At the HISS level, the Ga–vacancy complex (Ga_In–v_In) in bixbyite indium oxide (on In bonded to 6 O at 2.19 Å on average and In bonded to 6 O at 2.19 Å on average, magnetization 1 μB per cell at charge -2 and 0 μB per cell at charge -3, not the lowest-energy form at charge -3) (remark: one charge is never the lowest (negative U); the host also self-traps holes; such barriers missed their lab check, and real ones can be far lower) shows a non-radiative hole-capture barrier by Marcus theory, starting from charge state -3 of 0.24 eV. According to r2SCAN ΔSCF on r2SCAN+rVV10 geometries, a surface Co atom (bonded to 9 Co, and to C and W of the adsorbate; level with the adsorbate-free surface's top heavy atom) beside the adsorbed product of the step W(CO)5* → W(CO)4* + CO* (earlier: W(CO)6 dissociates at its bond to CO) on pristine Co(0001) (surface coverage 1.19 nm⁻²) (remark: its lab check passed, but had no case like this; its calibration, in a metal, may not carry over; the product may have lower forms; about the mean of a spin-split line) has a Co 2p3/2 core-level binding energy relative to EF (calibrated against one experimental peak) of 778.42 eV. At the HSE06 on r2SCAN+rVV10 geometries level, α-In2Se3-type Ga2Se2Te QL, atomic order Se-Ga-Se-Ga-Te (bottom first) (reversed form, fourfold metal above, in the cell of the polar form with fourfold metal below) (remark: not checked against measurements) shows a calculated bandgap of 2.00 eV. At the dielectric-dependent range-separated hybrid r2SCAN level, Sn-site Si in free-standing SnO single layer (remark: the same atoms are lower as another defect; such values missed their lab check) shows a donor level (0/1+) above Ev of 2.86 eV, a donor ionization energy (0/1+) of 2.76 eV, a CTL (+1/0) w.r.t. vacuum of -4.20 eV, an acceptor ionization energy (1-/0) of 4.13 eV, an acceptor level (1-/0) below Ec of 1.49 eV and a CTL (0/-1) w.r.t. vacuum of -2.93 eV. According to r2SCAN meta-GGA, the N–Te complex (N_P–Te_P) in zinc-blende gallium phosphide (F-43m) (charge +1, Cs symmetry, local vibrational mode: the highest of 3, mainly a stretch of Ga-N) has a Δω_harm (¹⁴N → ¹⁵N at the defect N) of -16.0 cm^-1. According to r2SCAN meta-GGA, As on Si's site near the interface of SiO2 on Si0.75Ge0.25(001) strained to Si (1.2 Å into the amorphous SiO2 from interface 1, at a site bonded to 4 O, Fermi level at the VBM of Si0.75Ge0.25, against grey As and Si) (remark: one site in one model; includes a wider rearrangement of the stack; the defect moves or rebonds away from this site; not checked against measurements) has an E_f (q = -1) of 5.66 eV. According to HSE06 hybrid DFT, the C–O complex (C_Si–O_C) in 4H-silicon carbide (P63mc) (4H polytype, charge +1, spin 1/2, on the hexagonal site of C and the quasi-cubic site of Si, about Cs symmetry, nucleus: Si with 4 C at 1.88 to 1.91 Å, 2.68 Å from the atom with the most spin) (remark: the isotropic part lacks core polarization) has an eigenvalue of A(²⁹Si) closest to zero of -53.4 MHz, a median-magnitude eigenvalue of A(²⁹Si) of -54.7 MHz and a ²⁹Si HF tensor principal value Aii (largest in magnitude) of -66.5 MHz. According to r2SCAN meta-GGA, a Ga atom (bonded to 4 O; to 5 O without the defect; 3.58 Å from the defect) at an O vacancy holding one H (charge +1; as H on metal; the missing O was bonded to 1 Ga and 3 Zn; nearest metals Zn at 1.7 Å, Zn at 2.0 Å, Ga at 2.1 Å, Zn at 2.9 Å and Ga at 3.4 Å) in amorphous Ga-Zn oxide (Ga:Zn = 1:1) (remark: such values missed their lab check; a learned potential made the glass) has a C_Q (e²qQ/h) of ⁷¹Ga of -21.5 MHz and an asymmetry parameter η of the electric field gradient tensor of 0.86.